compound & space group & system & functional & remark & result \\
\hline
C$_{14}$H$_{26}$CdN$_{2}$O$_{12}$ & P$\bar{1}$ & mobile electrons & r2SCAN with spin–orbit coupling & The electrons are so heavy that they may hop rather than move in bands, which the calculation assumes & 600 K Seebeck coefficient when doped to 1e+18 carriers per cubic centimeter -723 μV K⁻¹; 600 K Seebeck coefficient when doped to 1e+19 carriers per cubic centimeter -525 μV K⁻¹; 600 K Seebeck coefficient when doped to 1e+20 carriers per cubic centimeter -325 μV K⁻¹; 600 K Seebeck coefficient when doped to 1e+21 carriers per cubic centimeter -111 μV K⁻¹ \\
Ni$_{3}$Zr$_{3}$Sb$_{4}$ & I$\bar{4}$3d & p-type transport & r2SCAN with spin–orbit coupling & The undoped crystal's own electrons and holes change the coefficient by 10 μV/K or more up to 10¹⁹ per cm³ at 600 K and up to 10²⁰ at 900 K, and the second set's often at heavier doping and lower temperature too. Those values, of which some even have their sign reversed, hang on the gap, and on giving electrons and holes the same relaxation time. HSE06 gives these bands a gap of 0.55 eV & 600 K Seebeck coefficient when doped to 1e+18 carriers per cubic centimeter -108 μV K⁻¹; 600 K Seebeck coefficient when doped to 1e+19 carriers per cubic centimeter 448 μV K⁻¹; 600 K Seebeck coefficient when doped to 1e+20 carriers per cubic centimeter 356 μV K⁻¹; 600 K Seebeck coefficient when doped to 1e+21 carriers per cubic centimeter 165 μV K⁻¹ \\
Bi$_{2}$TeI & R$\bar{3}$m & mobile electrons & r2SCAN with spin–orbit coupling & The undoped crystal's own electrons and holes change the coefficient by 10 μV/K or more up to 10²⁰ per cm³ at 300 K, up to 10²⁰ at 600 K and up to 10²⁰ at 900 K, and the second set's often at heavier doping and lower temperature too. Those values hang on the overlap, and on giving electrons and holes the same relaxation time. r2SCAN can close a real gap. HSE06 gives these bands no gap & 600 K Seebeck coefficient when doped to 1e+18 carriers per cubic centimeter -5 μV K⁻¹; 600 K Seebeck coefficient when doped to 1e+19 carriers per cubic centimeter -7 μV K⁻¹; 600 K Seebeck coefficient when doped to 1e+20 carriers per cubic centimeter -27 μV K⁻¹; 600 K Seebeck coefficient when doped to 1e+21 carriers per cubic centimeter -27 μV K⁻¹ \\
ordered Hf$_{0.5}$Zr$_{0.5}$O$_{2}$ & P2$_{1}$/c & mobile electrons & r2SCAN with spin–orbit coupling & - & 600 K Seebeck coefficient when doped to 1e+18 carriers per cubic centimeter -756 μV K⁻¹; 600 K Seebeck coefficient when doped to 1e+19 carriers per cubic centimeter -558 μV K⁻¹; 600 K Seebeck coefficient when doped to 1e+20 carriers per cubic centimeter -364 μV K⁻¹; 600 K Seebeck coefficient when doped to 1e+21 carriers per cubic centimeter -193 μV K⁻¹ \\
monazite-type calcium sulfate & P2$_{1}$/c & p-type transport & HSE06 with spin–orbit coupling & The holes are so heavy that they may hop rather than move in bands, which the calculation assumes & 600 K Seebeck coefficient when doped to 1e+18 carriers per cubic centimeter 806 μV K⁻¹; 600 K Seebeck coefficient when doped to 1e+19 carriers per cubic centimeter 607 μV K⁻¹; 600 K Seebeck coefficient when doped to 1e+20 carriers per cubic centimeter 409 μV K⁻¹; 600 K Seebeck coefficient when doped to 1e+21 carriers per cubic centimeter 210 μV K⁻¹ \\
NaBS2 & R-3c & electrons & HSE06 with spin–orbit coupling & - & 600 K Seebeck coefficient when doped to 1e+18 carriers per cubic centimeter -762 μV K⁻¹; 600 K Seebeck coefficient when doped to 1e+19 carriers per cubic centimeter -563 μV K⁻¹; 600 K Seebeck coefficient when doped to 1e+20 carriers per cubic centimeter -364 μV K⁻¹; 600 K Seebeck coefficient when doped to 1e+21 carriers per cubic centimeter -162 μV K⁻¹ \\
BaInBF$_{6}$ & P1 & mobile electrons & HSE06 with spin–orbit coupling & - & 600 K Seebeck coefficient when doped to 1e+18 carriers per cubic centimeter -563 μV K⁻¹; 600 K Seebeck coefficient when doped to 1e+19 carriers per cubic centimeter -366 μV K⁻¹; 600 K Seebeck coefficient when doped to 1e+20 carriers per cubic centimeter -182 μV K⁻¹; 600 K Seebeck coefficient when doped to 1e+21 carriers per cubic centimeter -75 μV K⁻¹ \\
Sr$_{6}$N$_{2}$Te$_{3}$ & I4/mmm & p-type transport & r2SCAN with spin–orbit coupling & The undoped crystal's own electrons and holes change the coefficient by 10 μV/K or more up to 10¹⁸ per cm³ at 900 K, and the second set's often at heavier doping and lower temperature too. Those values hang on the gap, and on giving electrons and holes the same relaxation time. r2SCAN usually makes a gap too narrow. HSE06 gives these bands a gap of 1.59 eV & 600 K Seebeck coefficient when doped to 1e+18 carriers per cubic centimeter 728 μV K⁻¹; 600 K Seebeck coefficient when doped to 1e+19 carriers per cubic centimeter 530 μV K⁻¹; 600 K Seebeck coefficient when doped to 1e+20 carriers per cubic centimeter 334 μV K⁻¹; 600 K Seebeck coefficient when doped to 1e+21 carriers per cubic centimeter 155 μV K⁻¹ \\
Au$_{2}$ZnF$_{8}$ & P2$_{1}$/c & mobile electrons & r2SCAN with spin–orbit coupling & - & 600 K Seebeck coefficient when doped to 1e+18 carriers per cubic centimeter -746 μV K⁻¹; 600 K Seebeck coefficient when doped to 1e+19 carriers per cubic centimeter -547 μV K⁻¹; 600 K Seebeck coefficient when doped to 1e+20 carriers per cubic centimeter -350 μV K⁻¹; 600 K Seebeck coefficient when doped to 1e+21 carriers per cubic centimeter -156 μV K⁻¹ \\
BaSn$_{2}$O$_{4}$H$_{2}$ & P2$_{1}$/m & p-type transport & HSE06 with spin–orbit coupling & - & 600 K Seebeck coefficient when doped to 1e+18 carriers per cubic centimeter 675 μV K⁻¹; 600 K Seebeck coefficient when doped to 1e+19 carriers per cubic centimeter 477 μV K⁻¹; 600 K Seebeck coefficient when doped to 1e+20 carriers per cubic centimeter 280 μV K⁻¹; 600 K Seebeck coefficient when doped to 1e+21 carriers per cubic centimeter 97 μV K⁻¹ \\
K5AuAs2 & P63/mmc & electrons & r2SCAN with spin–orbit coupling & The undoped crystal's own electrons and holes change the coefficient by 10 μV/K or more up to 10¹⁸ per cm³ at 900 K, and the second set's often at heavier doping and lower temperature too. Those values hang on the gap, and on giving electrons and holes the same relaxation time. r2SCAN usually makes a gap too narrow. HSE06 gives these bands a gap of 1.00 eV & 600 K Seebeck coefficient when doped to 1e+18 carriers per cubic centimeter -427 μV K⁻¹; 600 K Seebeck coefficient when doped to 1e+19 carriers per cubic centimeter -237 μV K⁻¹; 600 K Seebeck coefficient when doped to 1e+20 carriers per cubic centimeter -92 μV K⁻¹ \\
SnN$_{2}$S$_{2}$ & C2/m & mobile electrons & r2SCAN with spin–orbit coupling & - & 600 K Seebeck coefficient when doped to 1e+18 carriers per cubic centimeter -662 μV K⁻¹; 600 K Seebeck coefficient when doped to 1e+19 carriers per cubic centimeter -463 μV K⁻¹; 600 K Seebeck coefficient when doped to 1e+20 carriers per cubic centimeter -265 μV K⁻¹; 600 K Seebeck coefficient when doped to 1e+21 carriers per cubic centimeter -79 μV K⁻¹ \\